- SrRhAl₆ (space group P4/mmm): GGA-PBEsol E_f -0.4 eV atom⁻¹
- Li7P (space group Fm-3m): RPA@r2SCAN E_f -0.1 eV atom⁻¹
- Sr₂AsI (space group R3̄m): PET-OMAD-S (machine-learned potential) E_f -1.5 eV atom⁻¹
- Ag3Pd (space group Pm-3m): HSE E_f -0.1 eV atom⁻¹
- B₃AlP₂As₂ (space group R3m): PET-MAD-S 1.6 (machine-learned potential) E_f -0.2 eV atom⁻¹
- Pd₃Pt₅B₄ (space group Cm): HSE E_f -0.4 eV atom⁻¹
- Al₄NP₂As (space group P4̄m2): GGA-PBEsol E_f -0.6 eV atom⁻¹
- LaAg₄Zn (space group Cmmm): DFT-LDA E_f -0.2 eV atom⁻¹